Simulation summary

With DD-RSH-CAM, we obtain for interstitial Ar in CaF2 (Fm-3m) a d_NN(Ar–F) at q = 0 of 2.51 Å.